Computed values

ordered Hf₀.₂₅Ti₀.₇₅O₂ in #10, (100) biaxial strain, ε = -0.5% / SevenNet-0+D3(BJ) (machine-learned potential) / cell volume per atom: 11 Å^3/atom
Zr₂SrPbO₆ in #38 / DFT (PBE) / theoretical minimum direct band gap: 3.773 eV
TaWMoN3 in P-6m2 / PET-OMAD-S (machine-learned potential) / lowest zone-centre optic mode frequency (negative when imaginary): 55.65 1/cm
Ba₈NBi₄F in #12 / PET-MAD-S 1.6 (machine-learned potential) / cell volume per atom: 38 Å^3/atom
trilithium tantalate in #31 / DFT (r2SCAN) (remark: doubtful: it includes the strain energy of another functional's geometry) / formation energy from the elements: -2.7 eV per atom
PtPdGeSi in #6 / AM05 / density of states within about 0.2 eV of the Fermi energy: 0.256 states/eV per atom
MnRh₂Ba₃O₉ in #194 / PBE+U / lattice parameter a: 5.819 Å / cell parameter along the c axis: 14.38 Å
ordered Ge₀.₃₇₅Si₀.₆₂₅ in #156 / GLLB-SC / theoretical minimum direct band gap: 0.993 eV